Calculated properties

According to r2SCAN+rVV10, rhombohedral GST-124 (space group R3m) (applied [11̄00]–[0001] shear of +0.75%) has an energy relative to the unstrained structure of 0.073 meV atom⁻¹ and a shear component of the stress tensor of 0.103 GPa.
At the PET-MAD-S 1.6+D3(BJ) (machine-learned potential) level, monoclinic As₄S₃Se₂ (space group C2/c) ([100] axis strained uniaxially by -1.2%) shows an energy relative to the unstrained structure of 0.558 meV atom⁻¹ and a σ_uniaxial (tensile > 0) of -0.598 GPa.
At the DFT-r2SCAN level, InAl5P6 (space group C222) (-0.75% biaxial strain in the (001) plane) shows a computed minimum vertical band gap of 1.991 eV.
At the PBEsol+D3 level, hexagonal BeSe₂ (space group P6₃/mmc) (under 2 GPa) shows an average volume per atom of 18 Å^3/atom.